Computed values

Crystal & Space group & System & Theory & Result \\
\hline
tetragonal MoSi$_2$ & I4/mmm & cleavage through a sheet of O on Si sites in the (001) plane, C11b structure, 2.44 O per nm² or 1 per 4 primitive cells of the plane, charge-neutral cell, cleaved between atomic planes 1.33 Å apart, Si-terminated on both sides & r²SCAN & decohesion stress at 0.25 Å opening without atomic relaxation 23.3 GPa; decohesion stress at 0.45 Å opening without atomic relaxation 29.2 GPa; decohesion stress at 0.56 Å opening without atomic relaxation 29.9 GPa; decohesion stress at 0.65 Å opening without atomic relaxation 29.6 GPa; decohesion stress at 0.9 Å opening without atomic relaxation 26.2 GPa; decohesion stress at 1.4 Å opening without atomic relaxation 15.4 GPa \\
cubic TiN & Fm-3m & cleavage through a sheet of S on N sites in the (100) plane, S sheet, 2.79 per nm² or 1 per 4 primitive cells of the plane, charge-balanced cell, separation between atomic planes 2.12 Å apart, outermost atoms Ti and N on either side & r²SCAN & decohesion stress at 2.2 Å opening without atomic relaxation 2.38 GPa \\